Computed values

r2SCAN predicts that FeTaZr (Imma) has a maximum local spin magnetic moment μ_spin within a sphere of 2.13 μB and an energy of the lowest competing magnetic order relative to the lowest altermagnetic order of -271 meV per magnetic atom.

r²SCAN+U gives PaCrSb2O8 (Cmmm) a product of resistivity and electron mean free path along the least favourable axis of 249 ×10⁻¹⁶ Ω m².

r2SCAN gives Ag2Sb (C2/m) a cell volume per atom of 21 A^3/atom.

r²SCAN shifted to the HSE06 gap predicts that Sc2CuSbO6 (R3) has a refractive index n (λ → ∞) of 2.05, a high-frequency dielectric constant ε∞ of 4.18, an index of refraction at 589 nm of 2.12, a birefringence in the long-wavelength limit of 0.059, a Δn at 589 nm of 0.075 and a threshold energy for direct absorption of 1 per micrometer of 2.88 eV.

r²SCAN+rVV10 gives InNaRb2P2 (Ibam) a Vzz at the P nucleus of -5.78 ×10²¹ V/m² and a η of the EFG at P of 0.01.

r2SCAN gives Sn2Rh4La3 (C2/m) a DOS at the Fermi level of 0.51 per eV per atom.

r2SCAN predicts that LaY2Ir (Pnma) has a plasma frequency of 1.80 eV, an rms Fermi velocity ⟨v_F²⟩^(1/2) of 2.10 ×10⁵ m/s, a bulk resistivity × electron mean free path of 33.6 ×10⁻¹⁶ Ω m², a smallest principal plasma frequency of 1.65 eV, a maximum plasma energy ħω_p of 1.91 eV and a ρλ product along the best axis of 29.9 ×10⁻¹⁶ Ω m².

r2SCAN gives Ir4Ca3Ge13 (Pm-3n) a density of states at the Fermi level with spin-orbit coupling of 0.35 per eV per atom.